{"formula": "(01-12) GaF3 with one additional GaF3 unit", "case": "ligand transfer F* + SiCl2(CH3)2 → Cl* + SiFCl(CH3)2, which hands Cl to the added Ga atom (originally bonded to 6 F), cell area 2.01 nm²", "xc": "rev-vdW-DF2//r2SCAN+rVV10", "remark": "not checked against measurements; the product has a lower form", "reaction energy from the most stable bound state found to the separated products [eV]": 1.08}
{"formula": "RhCl(CO)2* + Al* → Rh(CO)2* + AlCl* step on the (100) surface of Rh", "xc": "RPBE//rev-vdW-DF2", "remark": "this method puts whole depositions too far uphill", "energy change of the surface reaction, each species adsorbed on its own [eV]": -1.01}
{"formula": "*H2O → *OH + *H on Ir(211) predosed with oxygen to 9.1 atoms nm⁻²", "case": "A = 1.09 nm²", "xc": "optB88-vdW//rev-vdW-DF2", "remark": "not checked against measurements; the layer rearranges into a lower form than its reference; the layer rearranges into a higher form than its reference, and a lower one may exist; the layer has a lower arrangement that the search missed; the search may have missed a lower arrangement of the layer", "energy change of the surface reaction, each species adsorbed on its own [eV]": 0.78}
{"formula": "ZrO2 in non-crystalline form", "case": "reaction Zr-O + H2S → Zr-SH + H-O of one molecule with one Zr-O bond, for one 2.01 Å Zr–O bond chosen for its low-energy transition state, attacked Zr coordinated by 6 O, leaving O by 3 Zr, Zr–O–Zr angles 99° and 151° to that bond", "xc": "PBE0-D3(BJ) on r2SCAN+rVV10 geometries", "remark": "the same calculation in r2SCAN+rVV10 missed its lab check on reaction energies; a learned potential made the glass; other bonds change too; the search is unsure in glasses with a metal; the attacked bond doesn't fully break", "ΔEr with respect to the isolated gas molecule and the empty glass host (exothermic if < 0) [eV]": 0.16}
{"formula": "amorphous organosilicate dielectric (SiCOH) containing one -CH3 group per silicon atom (simulated as Si22C22O33H66)", "case": "reaction Si-CH3 + HBr → Si-Br + CH4 of one molecule with one Si-CH3 bond, single site chosen for a low-energy transition state: bond length 1.85 Å, Si under attack with 2 O and 2 C neighbors, departing C with 3 H and 1 Si neighbors and angles to the bond of 111°, 111° and 113°", "xc": "rev-vdW-DF2 on r2SCAN+rVV10 geometries", "remark": "the same calculation in r2SCAN+rVV10 missed its lab check on reaction energies; the glass is a bond-switching model", "reaction energy (relative to the gas-phase molecule and pristine glass, by-product in the gas phase, negative if exothermic) [eV]": -1.07}
{"formula": "dissociation of Al(N(CH3)2)F2* into AlF2* and N(CH3)2* on Al-terminated Ni2Al3(10-11)", "xc": "r2SCAN+rVV10//rev-vdW-DF2", "remark": "this method puts whole depositions too far uphill", "energy change of the surface reaction, each species adsorbed on its own [eV]": 0.51}
{"formula": "HfF4(100)", "case": "ligand transfer F* + SiI4 → I* + SiFI3, which hands I to a top Hf atom (originally bonded to 6 F), 1.52 nm² cell", "xc": "ωB97M-V//r2SCAN+rVV10", "remark": "not checked against measurements; the product has a lower form", "reaction energy from the separated reactants to the separated products [eV]": 0.19, "desorption energy of the volatile product [eV]": 0.97}
{"formula": "reaction MoO2(acac)2* → MoO(acac)2* + O* on Mo(111)", "case": "acac: acetylacetonate", "xc": "r2SCAN+rVV10//rev-vdW-DF2", "remark": "this method puts whole depositions too far uphill", "energy change of the surface reaction, each species adsorbed on its own [eV]": -0.94}
{"formula": "amorphous GeSe2", "case": "reaction Ge-Se + NH3 → Ge-NH2 + H-Se of one molecule with one Ge-Se bond, mean over 3 typical bonds", "xc": "PBE0-D3(BJ) on r2SCAN+rVV10 geometries", "remark": "the same calculation in r2SCAN+rVV10 missed its lab check on reaction energies; a learned potential made the glass", "ΔEr with respect to the isolated gas molecule and the empty glass host (exothermic if < 0) [eV]": 0.81}
{"formula": "Ru(10-10) bearing 1.1 terrace F per nm²", "case": "etch step *RuO3 + *F → RuO3F(g) (the Ru is an adatom, and takes F from the terrace), cell area 0.92 nm²", "xc": "rev-vdW-DF2//r2SCAN+rVV10", "remark": "not checked against measurements; its electronic state is in doubt; r2SCAN+rVV10's magnetism here may be an artefact; the initial surface has a lower form", "energy change of the surface reaction up to the adsorbed products, without desorption [eV]": 0.00}
{"formula": "SiH2Cl2* dissociation to SiHCl2* and H* on the Co/Si-terminated CoSi(100) surface at a preadsorbed CH2CHCH2 coverage of 3.4 nm⁻²", "case": "A = 1.17 nm²", "xc": "optB88-vdW//rev-vdW-DF2", "remark": "not checked against measurements; the layer rearranges into a higher form than its reference, and a lower one may exist; an adsorbed state may be short-lived; it may split as it lands", "energy change of the surface reaction, each species adsorbed on its own [eV]": 0.09}
{"formula": "ScI2_ad → ScI_ad + I_ad on the (010) facet of ScSi terminated by both Sc and Si (axis lengths c < a < b)", "xc": "optB88-vdW//rev-vdW-DF2", "remark": "this method puts whole depositions too far uphill", "energy change of the surface reaction, each species adsorbed on its own [eV]": 0.62}
{"formula": "ScF3(100) at its fivefold site", "case": "ligand transfer F* + BCl3 → Cl* + BFCl2, which hands Cl to a top Sc atom (originally bonded to 5 F; already with 1 Cl in place of as many F), cell area 1.62 nm²", "xc": "r2SCAN+rVV10", "remark": "not checked against measurements; other bonds change too; the product has a lower form", "reaction energy from the separated reactants to the separated products [eV]": 0.06, "desorption energy of the volatile product [eV]": 0.73}
{"formula": "the reaction CHCC* → CCC* + H* on Al/Cu-terminated η2-CuAl(001) (axes b < c < a)", "xc": "RPBE//rev-vdW-DF2", "remark": "not checked against measurements", "energy change of the surface reaction, each species adsorbed on its own [eV]": 1.54}
{"formula": "a-SiC:H (42 at.% H, Si40C44H60)", "case": "reaction Si-Si + H2S → Si-SH + H-Si of one molecule with one Si-Si bond, at one 2.39 Å bond picked for a low product, with the attacked Si bonded to 2 C and 2 Si, and the leaving Si to 1 H, 2 C and 1 Si at angles of 98°, 116° and 116° to the bond", "xc": "PBE0-D3(BJ) on r2SCAN+rVV10 geometries", "remark": "the same calculation in r2SCAN+rVV10 missed its lab check on reaction energies; the glass is a bond-switching model", "ΔEr with respect to the isolated gas molecule and the empty glass host (exothermic if < 0) [eV]": -0.13}
{"formula": "the reaction SiH2I2* → SiHI2* + H* on Ru/Si-terminated CsCl-type RuSi(110) precovered with 6.2 CO per nm²", "case": "0.97 nm² cell", "xc": "RPBE//rev-vdW-DF2", "remark": "not checked against measurements; it may split as it lands", "energy change of the surface reaction, each species adsorbed on its own [eV]": -0.30}